First-principles data

LDA on r²SCAN+rVV10 geometries predicts that a free-standing (110) film of 8 cation layers cut from monoclinic (P21/c) ZrO2 (at -3% biaxial strain, bare) (remark: not checked against measurements) has a specific surface energy (mean of both faces, relative to the equally strained crystal) of 1.7 J/m^2, an E$_{rel}$ (ref. bulk m-phase, P21/c, at zero strain) of 510.2 meV per cation, an energy of the equally strained parent crystal relative to the unstrained bulk monoclinic (P21/c) phase of 25.1 meV per cation and a magnitude of the vacuum-level offset between the two faces of 0.00 eV.
r²SCAN+rVV10 predicts that a B atom (in B2H5; bonded to 4 H and B) of the adsorbed product of the step Si-H* + B2H6 → Si-B2H5* + H2 on Si(100)-(2×1), with one H on each dimer atom (coverage 0.85 per nm²) (remark: the product may have lower forms) has a shortest B-H bond distance of 1.19 angstrom, a longest B-H bond distance of 1.32 angstrom, a B-B bond distance of 1.76 angstrom and a vertical position with respect to the top non-H surface atom prior to adsorption of 2.3 angstrom.
RPBE on rescaled rev-vdW-DF2 geometries gives Ag substituting for one Rh atom 0.7 Å beneath the stepped Rh(211) surface (remark: the same calculation in rev-vdW-DF2 missed its lab check on pure metals) a substitution energy of Ag for Rh relative to bulk Ag and bulk Rh of 0.12 eV and an energy of segregation from the corresponding site 4.5 Å deep to this site (negative if favorable) of -1.05 eV.
r²SCAN gives an In atom (bonded to 6 O; 2.94 Å from the defect) at interstitial H (charge +1; as a hydroxyl; nearest metals Ga at 2.4 Å, In at 2.6 Å, In at 2.9 Å, In at 2.9 Å and In at 3.1 Å) in amorphous oxide with a metal composition of In:Ga:Zn = 3:2:1 (remark: not checked against measurements; a learned potential made the glass; includes a lasting rearrangement of the glass; without the cell's charged background, about 0.2 eV higher per unit of positive charge; with the core hole its sign may differ) a ΔE$_B$(In 1s, initial state) with respect to the pristine-film In average of -0.20 eV and an initial-state contribution to the In 1s binding energy shift, referenced to the same atom with no defect present of 0.13 eV.
r²SCAN+rVV10//rev-vdW-DF2 gives ring fragment cyclo[CH$_2$CH$_2$CH$_2$CHCH] adsorbed on the Si-terminated NbSi$_2$(10$\bar{1}$2) facet (remark: the same calculation in rev-vdW-DF2 missed its lab check) an E$_{ads}$ (negative if bound) of -1.27 eV and a formation energy relative to CH$_4$(g) and H$_2$(g) of 4.16 eV.
r²SCAN+rVV10 predicts that a Cl-on-Se substitution in cristobalite-like GeSe$_2$ in I$\bar{4}$2d has a no. of unpaired e⁻ (charge +1) of 0.0, a no. of unpaired e⁻ (charge 0) of 1, a no. of unpaired e⁻ (charge -1) of 0.0 and an on-site magnetic moment of Cl in the 0 charge state, integrated over the PAW sphere of 0.06 μB.
ωB97M-V/C-PCM//B3LYP-D4 gives the aqueous cleavage of the Si-N bond of SiF3-N(SiH3)2 (a cluster model of silicon nitride) by water (helped by NH3) (3 further explicit waters, etchant at 1 mol/L, associative path) (remark: this method missed its lab check) a Gibbs free energy of the reactant complex relative to the separated reactants at 25 °C of 36.1 kJ mol⁻¹, a G(first intermediate, adduct) − G(separated reactants) at 25 °C of 11.7 kJ mol⁻¹, a Gibbs free energy of the second intermediate (adduct) relative to the separated reactants at 25 °C of -35.2 kJ mol⁻¹, a ΔG(separated reactants → H-transfer TS3) at 25 °C of 21.0 kJ mol⁻¹, a G$_{rel}$ of the 3rd intermediate (adduct, T = 25 °C, zero at isolated reactants) of 12.4 kJ mol⁻¹ and a G$_{rel}$ of TS4 (Si-N scission, H transfer, T = 25 °C, isolated reactants as zero) of 14.4 kJ mol⁻¹.
GGA-PBEsol gives BaSnO$_3$ (perovskite) (coherently strained (111) film, biaxial ε$_∥$ = -2%, C2/c symmetry, referred to pseudocubic axes with c ≥ b ≥ a) (remark: the same calculation in r2SCAN+rVV10 missed its lab check; its symmetry isn't settled; r2SCAN+rVV10 missed a lab check of how strain shifts anatase's soft mode) a soft-mode wavenumber along a of 123 cm^-1, a b-axis soft-mode frequency of 123 cm^-1, a c-axis soft-mode frequency of 141 cm^-1, a soft-mode share of the a-axis lattice permittivity of 0.16, a relative contribution of the soft mode to the lattice dielectric constant along b of 0.16 and a ratio of the soft-mode dielectric strength to the ionic permittivity along c of 0.19.